We ran r²SCAN on interstitial O in InGaZnO4 (space group P2/m) (with its cations ordered, net spin 1 μB at charge +1 and 0 μB at charge 0) (remark: one charge would lose its carrier to a band; from an extrapolated curve; such barriers missed their lab check, and real ones can be far lower) and found that its classical capture barrier from the configuration-coordinate curves (electron capture at charge +1) is 0.10 eV, its Marcus capture barrier (electron capture at charge +1) is 0.23 eV, its classical capture barrier from the configuration-coordinate curves (hole capture at charge 0) is 0.29 eV and its Marcus capture barrier (hole capture at charge 0) is 0.32 eV.
We ran ωB97X-D3(BJ) on the product complex of the gas-phase ligand exchange Rh(C2H4)2(acac) + Al(CH3)3 → Rh(C2H4)2(CH3) + Al(acac)(CH3)2 (singlet; acac: acetylacetonate) and found that its Al-O distance (bond that the reaction forms) is 1.85 Å and its Al-O Mayer bond order (bond that the reaction forms) is 1.29.
When Pb replacing Hf in monoclinic HfO2 (ground-state configuration in each charge state) is calculated with HSEsol (remark: not checked against measurements), the relaxation volume (charge +1, Fermi level at the valence band top) is 4.0 Å³ and the relaxation volume (charge +1, Fermi level at the conduction band bottom) is 5.8 Å³.
We ran HSE06 + a hydrogenic model with r²SCAN's band mass on Y replacing Ge in orthorhombic GeSe (remark: this method missed its lab check) and found that its transition level above valence band (+1/0) is 1.35 eV and its transition level below conduction band (+1/0) is 0.01 eV.
We ran rev-vdW-DF2//r²SCAN+rVV10 on the reaction Hf(NMe2)4 → C8H23HfN4* + H* (by C-H scission, on the surface's metal atoms; Hf(NMe2)4 = tetrakis(dimethylamido)hafnium) at a full inhibitor layer of acetic acid (bound by AcOH → C2H3O2* + ½ H2; 5.6 per nm²) on bare TiN(100) (1.78 nm² cell) (remark: not checked against measurements; from a constrained structure, not a true saddle; its electronic state is in doubt) and found that its activation barrier (from the adsorbed state) is 3.23 eV.
When B-doped wurtzite Al0.75Sc0.25N with B on 8.33% of cation sites ((0001) growth plane, -3% biaxial strain, disorder represented by a single quasi-random Al32Sc12B4N48 supercell) is calculated with LDA (remark: the same calculation in r2SCAN+rVV10 missed its lab check), the electromechanical coupling kt² is 9.1 %.
When CHCHCCHC* → CCHCCHC* + H* on Rh(111) is calculated with harmonic transition-state theory on RPBE//rev-vdW-DF2, the log10 of the forward rate constant in s⁻¹ (200 °C) is 5.6, the log10 of the forward rate constant in s⁻¹ (300 °C) is 7.0, the log10 of the forward rate constant in s⁻¹ (400 °C) is 7.9 and the log10 of the backward rate constant in s⁻¹ (300 °C, per site at unit coverages) is 8.9.
We ran r²SCAN+rVV10//rev-vdW-DF2 on the reaction Ru(tmm)* → Ru(CH2C(CH)CH2)* + H* on Ru(10-15) (tmm: trimethylenemethane) (remark: the same calculation in rev-vdW-DF2 missed its lab check) and found that its activation barrier from the adsorbed reactant is 0.61 eV.
When the model's 6 O atoms bonded to one Ga, one In and one Zn in the amorphous InGa3Zn2O8 in a stack of bilayer of a-HfO2 on top of a-InGa3Zn2O8 is calculated with PBEsol on HSE06 geometries (remark: atoms' shifts narrowly missed their lab check; one small model of the interface), the mean initial-state O 1s binding-energy shift (relative to the mean line inside the amorphous InGa3Zn2O8) is -0.38 eV, the lowest initial-state O 1s binding-energy shift (relative to the mean line inside the amorphous InGa3Zn2O8) is -0.72 eV and the highest initial-state O 1s binding-energy shift (relative to the mean line inside the amorphous InGa3Zn2O8) is 0.03 eV.
We ran binary-encounter-Bethe (BEB) theory on Hartree-Fock orbitals with an ωB97M-V threshold on gaseous CCl2BrI (name: bromodichloroiodomethane) (remark: not checked against measurements) and found that its electron-impact ionization rate coefficient (Maxwellian electrons, kT = 2 eV) is 4.8e-16 m³/s, its electron-impact ionization rate coefficient (Maxwellian electrons, kT = 3 eV) is 3.9e-15 m³/s, its electron-impact ionization rate coefficient (Maxwellian electrons, kT = 5 eV) is 2.5e-14 m³/s and its electron-impact ionization rate coefficient (Maxwellian electrons, kT = 10 eV) is 1.2e-13 m³/s.
We ran harmonic transition-state theory on RPBE//rev-vdW-DF2 on CH3NCH* → CH2NCH* + H* on the Si-terminated TaSi2(10-12) surface and found that its log10 of the forward rate constant in s⁻¹ (200 °C) is 0.3, its log10 of the forward rate constant in s⁻¹ (300 °C) is 2.5 and its log10 of the forward rate constant in s⁻¹ (400 °C) is 4.0.
We ran B2GP-PLYP-D3(BJ)//ωB97X-D3(BJ) on the gas-phase DI channel e⁻ + MoOClI → 2e⁻ + MoClI⁺ + O (remark: not checked against measurements) and found that its thermochemical threshold energy at 0 K is 15.11 eV.
We ran PBEsol on Ni substituting for Mo at the (112)[1-10] symmetric tilt grain boundary in C11b MoSi2 (one solute atom per 0.82 nm²) (remark: not checked against measurements) and found that its Rice-Wang change in the work of separation per solute atom (negative if embrittling) (solute at its most stable site on either fracture surface) is -1.74 eV.
When C2H5 adsorbate on Al-terminated γ-TiAl (110) is calculated with optB88-vdW//rev-vdW-DF2 (remark: the same calculation in rev-vdW-DF2 missed its lab check), the formation energy (against CH4(g) and H2(g)) is 1.18 eV.
We ran HSE06 on r²SCAN+rVV10 geometries on ZrO2:(Sc,Nb) in the polar Pca2₁ phase, on 12.5% and 12.5% of cation sites respectively (zero pressure, single Zr24Sc4Nb4O64 SQS realization, uniform (no nucleation or domain walls) switching via Pbcm with through-plane O displacement past the cations) (remark: not checked against measurements) and found that its switching barrier is 149.2 meV per formula unit.
When a recoiling C atom in C (space group Fd-3m) (bonded to 4 C, 184-atom cell at 0 K, kicked about 3° off [110], 37° from pointing at a bonded neighbour, on a line that passes 0.1 Å from the C atom 2.5 Å ahead) is calculated with r²SCAN molecular dynamics (remark: not checked against measurements), the threshold displacement energy (for any lasting damage) is 59.0 eV and the threshold displacement energy (for a Frenkel pair, not necessarily of the struck atom) is 59.0 eV.
When rhombohedral InGaZnO4 (R3m) with Ta substituting for 25% of the In (3.1×10²¹ dopants per cm³) (crystal with separate Ga and Zn layers, neutral dopants in a periodic supercell, undoped r2SCAN lattice parameters, without SOC) is calculated with HSE06 on r²SCAN geometries (remark: not checked against measurements), the magnetic moment per dopant is 0.92 μB, the magnetic moment on Ta is 0.72 μB and the magnetic moment on Ta's neighbors is -0.02 μB.
When *CH3NCH → *CH3N + *CH on the Al-terminated (100) facet of RuAl is calculated with optB88-vdW//rev-vdW-DF2 (remark: the same calculation in rev-vdW-DF2 missed its lab check), the activation barrier from the adsorbed reactant is 1.42 eV.
When H3PO4-mediated Si–N bond hydrolysis in Si(NH2)3–NHSi(CH3)3 (SiCN cluster model) in water (plus 3 explicit H2O, etchant conc. 1 M, proceeding associatively) is calculated with LC-ωPBE-D3(BJ)/SMD//B3LYP-D4 (remark: this method missed its lab check), the Gibbs energy of the reactant complex relative to the separated reactants (25 °C) is -27.9 kJ/mol, the Gibbs energy of the first transition state relative to the separated reactants (Si-O forms, 25 °C) is -5.0 kJ/mol, the Gibbs energy of the first intermediate relative to the separated reactants (adduct, 25 °C) is -24.1 kJ/mol, the Gibbs energy of the second transition state relative to the separated reactants (2 H transfers, 25 °C) is -13.2 kJ/mol, the Gibbs energy of the second intermediate relative to the separated reactants (adduct, 25 °C) is -80.6 kJ/mol and the Gibbs energy of the third intermediate relative to the separated reactants (adduct, 25 °C) is -66.1 kJ/mol.
We ran B2GP-PLYP-D3(BJ)//ωB97X-D3(BJ) on the gas-phase ion-pair formation e⁻ + Mo(cod)(CO) → Mo(CO)⁻ + cod⁺ + e⁻ (cod: 1,5-cyclooctadiene) (remark: not checked against measurements; the double hybrid and the other functionals disagree; a ground state's spin is unsure) and found that its thermochemical threshold energy at 0 K is 11.15 eV.
When the reaction PO* → O* + P* on Si-terminated Mo3Si(110) is calculated with r²SCAN+rVV10//rev-vdW-DF2 (remark: the same calculation in rev-vdW-DF2 missed its lab check; the saddle has no imaginary mode on a rigid slab), the activation barrier from the adsorbed reactant is 0.17 eV.
We ran PBE0-D4//rev-vdW-DF2 on gaseous ZnCl2 in the saturated vapor over solid ZnCl2 (framework structure, space group I-42d, 2 formula units per primitive cell) (remark: the same calculation in rev-vdW-DF2 missed its lab check on differences between like compounds; melting and decomposition are ignored) and found that its mole fraction (at the temperature where the vapor pressure is 1 Torr) is 0.99.
We ran optB88-vdW//r²SCAN+rVV10 on tetrakis(dimethylamido)hafnium adsorbed on a full inhibitor layer of aniline (bound by aniline + OH* → C6H6N* + H2O; 2.7 per nm²), less one molecule per cell, on amorphous TiO2 with 4.1 OH per nm² (1.46 nm² cell) (remark: not checked against measurements; one patch of a glass that a learned potential made) and found that its molecular adsorption energy (negative if bound) is -2.43 eV.
When missing oxygen atom in amorphous In-Ga-Zn oxide with In, Ga and Zn in the atomic ratio 2:3:1 (mean over O[1In+2Ga] environments) is calculated with r²SCAN (remark: a learned potential made the glass; not checked against measurements), the energy relative to the average O site (charge +2) is 0.09 eV.